Crystal  Symmetry  Case  Theory  Remark  Result  measured
CaAgAsS4  I-4  -  hybrid DFT (HSE06)  -  theoretical smallest direct gap 3.040 eV  -
W3MoSe4Te4  Pm  (001) in-plane biaxial strain of +3%  r²SCAN+D3(BJ)  -  largest W–ligand distance in the first coordination shell 2.982 Å; strain component in the direction normal to (001) -3.470 %  -
hexagonal diamond Si  P63/mmc  -  vdW-DF3-opt1  -  theoretical smallest direct gap 1.016 eV  Si (phase not stated): smallest direct gap = 3.4 eV (4.2 K, at Γ point)
Ni5Al  P4/mmm  -  DFT (PBEsol)  -  formation energy per atom -0.18 eV/atom  -
NaAlS2  P-3m1  -  DFT-LDA  without LO-TO splitting  top zone-centre optical mode 454 cm-1  -
GeSe2  I-42d  6 GPa  r²SCANh  -  theoretical band-gap energy 1.70 eV  GeSe2 (amorphous) at ambient pressure: optical gap = 2.1 eV (298 K)
ScGaH4F2  I4/mmm  -  hybrid DFT (HSE06)  -  theoretical band-gap energy 3.21 eV  -
ZrSnTe4  Imm2  -  DFT (r2SCAN)  doubtful: it includes the strain energy of another functional's geometry  formation energy per atom -0.60 eV/atom  -
RhPt8  I4/mmm  +1.5% strain applied along the [001] axis  DFT (PBEsol)  -  theoretical band-gap energy 0.00 eV  -
Cu4CdHgI8  Amm2  -  GFN1-xTB (tight binding)  -  shear sound speed (polycrystalline) 1.419 km/s; Debye characteristic temperature from elastic data 146.1 K  -
TiMo2TaSi4  Pmm2  +1.2% biaxial strain in the (100) plane  DFT (PBEsol)  -  avg. in-plane stress (+ = tension) 3.324 GPa  -
Nb3VAu2  Pm  -  MS-B86bl  -  theoretical band-gap energy 0.00 eV  -
Ni2AgRu4  Imm2  -  DFT (PBEsol)  -  cell volume per atom 13.0 Å^3/atom  -
AuRh7  Fm-3m  +1.2% strain applied along the [110] axis  GFN1-xTB (tight binding)  -  cell volume per atom 14.8 Å^3/atom  -
CoIr2Ge4  C2/m  -  optPBE-vdW  -  net magnetization 0.06 Bohr magnetons per atom  -
Ca2RuAsO6  C2/m  -  MACE-MPA-0 (machine-learned potential)  -  formation energy per atom -1.99 eV/atom  -
Ge5SnSTeSe4  Cm  -  MACE-MPA-0 (machine-learned potential)  -  formation energy per atom -0.22 eV/atom  -
Hf5Mo2  I4/mmm  -  DFT (PBEsol)  without LO-TO splitting  top zone-centre optical mode 261 cm-1  -
Ta2W3C2N3  Amm2  (010) in-plane biaxial strain of -1.5%  PET-MAD-S 1.6 (machine-learned potential)  -  strain energy per atom 10.68 meV per atom; avg. in-plane stress (+ = tension) -10.82 GPa  -
LaZr2Sn  Cmcm  -  WC  -  cell volume per atom 26.9 Å^3/atom  -
W3Si4C7  R3m  at 7.5 GPa  PET-OMat-S (machine-learned potential)  -  cell volume per atom 11.1 Å^3/atom  -
In2Ga2PAs3  Cmm2  P1 order with 67% unlike pairs  hybrid DFT (HSE06)  -  unit cell dimension a 8.269 Å; b lattice parameter 8.269 Å; c 5.823 Å; volumetric mass density 5.212 g cm⁻³; average nearest-neighbour interatomic distance 2.476 Å  -
Hf2Sn3S2Se8  P3m1  (0001) biaxial strain, ε∥ = +4.5%, ε⊥ = 0  HSE06+D3  -  theoretical smallest direct gap 1.663 eV; avg. in-plane stress (+ = tension) 5.367 GPa  -
Fe2CoPd3Ni2  R3m  6 GPa  DFT (PBEsol)  -  density of states within about 0.2 eV of the Fermi energy 0.982 states/eV per atom; electron spin polarization in an energy window around EF -56.90 %; largest on-site spin moment 2.779 Bohr magnetons  -
Sr4CuO5  I4/m  -  BEEF-vdW  -  largest on-site spin moment 0.516 Bohr magnetons  -
KLaSSe  R3m  -  DFT (r2SCAN)  -  electron band mass 0.68 m0  -
Ti3Pd2Ni2P4  Pm  -  DFT (PBEsol)  -  formation energy per atom -0.98 eV/atom  -
Ni6AgAu  P4/mmm  no spin  hybrid DFT (HSE06)  -  density of states within about 0.2 eV of the Fermi energy 0.903 states/eV per atom; E − E(FM start) 408.1 meV per Ni atom  -
CsSbH  C2/m  -  PBEsol+D3(BJ)  doubtful: it includes the strain energy of another functional's geometry  formation energy per atom -0.23 eV/atom  -
TiPtGa  P63/mmc  -  hybrid DFT (HSE06)  -  theoretical band-gap energy 0.00 eV  -
USbBi  P4/nmm  (100) biaxial strain, ε∥ = +3.6%, ε⊥ = 0  DFT (PBEsol)  -  theoretical band-gap energy 0.00 eV  -
V2Au  C2/m  (100) in-plane biaxial strain of +1%  DFT (PBEsol)  -  theoretical band-gap energy 0.00 eV  -